{"formula": "bare Cu(111)", "case": "1,2,4-triazole adsorbed, 0.88 nm² cell, gas at 10 Pa", "xc": "transition-state theory on r2SCAN+rVV10", "common logarithm of the fraction of sites occupied by the intact molecule at equilibrium at 250 °C, disregarding reactions": -3.8}
{"formula": "gas-phase dissociation ScMe2(OH) → ScMe(OH) + CH3", "xc": "PBE0-D3(BJ)//ωB97X-D3(BJ)", "remark": "not checked against measurements", "0 K bond dissociation energy [eV]": 2.82}
{"formula": "gaseous SnCl3(NSi2H6)", "case": "name: trichloro(disilylamido)tin", "xc": "ωB97M-V//ωB97X-D3(BJ)", "remark": "the ion is at best metastable", "positive-ion energy change on relaxing from the neutral's geometry [eV]": -0.67}
{"formula": "amorphous oxide of Ga and Zn in the atomic ratio 2:1", "case": "O atom (bonded to 1 Ga and 2 Zn at 1.84 to 2.01 Å), defect-free, quenched sample 2", "xc": "HSE06 on r2SCAN geometries", "remark": "such values missed their lab check; a learned potential made the glass", "¹⁷O quadrupolar coupling constant C_Q [MHz]": 4.79}
{"formula": "gas-phase reaction In(NEt2)3 + HF → InF(NEt2)2 + HNEt2", "xc": "ωB97M(2)//PBE0-D3(BJ)", "remark": "not checked against measurements", "enthalpy change of the reaction at 298 K [kJ mol⁻¹]": -66.6}
{"formula": "monoclinic hafnium(IV) oxide", "case": "Mn substituting for Hf, net spin 3 μB at charge 0 and 4 μB at charge -1", "xc": "HISS", "remark": "such values missed their lab check", "full width at half maximum of the emission band at 0 K for electron capture at charge 0 [eV]": 0.63}
{"formula": "Si-substituted perovskite CaTiO3 (1 Si on Ti sites per 8 formula units)", "case": "stress-free, space group P-1, pseudocubic axes a ≤ b ≤ c", "xc": "LDA", "remark": "the same calculation in r2SCAN+rVV10 missed its lab check", "frequency of the soft mode polarized along a [1/cm]": 104, "soft-mode frequency along the b axis [1/cm]": 116, "soft-mode frequency along the c axis [1/cm]": 95, "Δε_soft/ε_ion along a": 0.19, "soft-mode dielectric strength normalised to the sum over all polar phonons (E ∥ b)": 0.12, "c-axis soft-mode contribution normalized to the c-axis ionic dielectric constant": 0.18}
{"formula": "oxygen–molybdenum neutral-atom pair in isolation", "case": "lowest electronic state found, relative to the separate atoms", "xc": "scalar-relativistic MP2", "remark": "not checked against measurements", "pair interaction energy at an interatomic distance of 1.3 Å [eV]": 0.382, "pair interaction energy at an interatomic distance of 1.4 Å [eV]": -3.203, "pair interaction energy at an interatomic distance of 1.5 Å [eV]": -4.786}
{"formula": "α-quartz SiO2", "sg": "P3221", "case": "C on O's site next to P on Si's site, charge +1, spin 1, about C1 symmetry, nucleus: O with 1 P at 1.53 Å and 1 Si at 1.68 Å, 2.66 Å from the atom with the most spin", "xc": "HSE", "isotropic ¹⁷O hyperfine constant A_iso [MHz]": -9.18, "¹⁷O axial hyperfine parameter b with A∥ = a + 2b [MHz]": -4.08, "¹⁷O quadrupolar coupling constant CQ [MHz]": -7.19, "nuclear quadrupole coupling asymmetry η": 0.16, "Voronoi spin population of the atom [electrons]": 0.053, "s-orbital spin population in the atom's PAW sphere [electrons]": 0.002}
{"formula": "cyclo[CH2CH2CH2CH2CH2CH2]_ads → cyclo[CH2CH2CH2CH2CH2CH]_ads + H_ads at the ruthenium (0001) surface", "xc": "r2SCAN+rVV10//rev-vdW-DF2", "remark": "not checked against measurements", "reaction energy at infinite separation of the adsorbed species [eV]": -0.24}
{"formula": "first saddle point along the Ge–O bond-breaking path for GeCl(OH)2-OGeH3 (GeO2 cluster model) + HF + H3O⁺ in water", "case": "3 further explicit waters, etchant at 1 mol/L, its parts already together, associative path; at this point: Ge-F forms and H transfer", "xc": "B3LYP-D4/C-PCM", "Ge–O distance to the leaving group [Å]": 1.764, "abs(ν_imag) [1/cm]": 160, "length of the partially formed Ge-F bond [Å]": 2.400, "entering group–reaction centre–leaving group angle [deg]": 84}
{"formula": "initially bare Pt(111), after adsorbing 3.7 H per nm²", "case": "0.80 nm² cell", "xc": "RPBE//r2SCAN+rVV10", "remark": "r2SCAN+rVV10 missed its lab check on level shifts; r2SCAN+rVV10's magnetism here may be an artefact", "Φ [eV]": 5.37, "work function shift with respect to the unmodified surface [eV]": -0.13}
{"formula": "the reaction CH2NCH* → CHNCH* + H* on Al/Co-terminated CoAl(110)", "xc": "rev-vdW-DF2", "remark": "not checked against measurements", "reaction energy at infinite separation of the adsorbed species [eV]": 0.07}
{"formula": "Ni2Al3", "sg": "P-3m1", "case": "O substituting for Ni in an off-center position", "xc": "RPBE + defect scattering theory", "remark": "not checked against measurements; another form has nearly the same energy", "average residual resistivity per at.% over crystal directions, dilute limit [μΩ cm per at.%]": 23.5}
{"formula": "gaseous ZrCpBr", "case": "name: bromo(cyclopentadienyl)zirconium", "xc": "r2SCAN-D4//ωB97X-D3(BJ)", "remark": "not checked against measurements", "vertical ionisation energy (VIE) [eV]": 6.46, "adiabatic ionisation potential (AIP) [eV]": 6.43, "vertical first electron affinity [eV]": 0.86}
{"formula": "low-density a-InGaZnO4 (ρ = 4.75 g/cm³)", "case": "O atom (bonded to 2 Ga and 1 Zn at 1.82 to 1.99 Å), defect-free, quenched sample 3", "xc": "r2SCAN with semicore states", "remark": "such values missed their lab check; a learned potential made the glass", "¹⁷O quadrupolar coupling constant C_Q [MHz]": 4.92}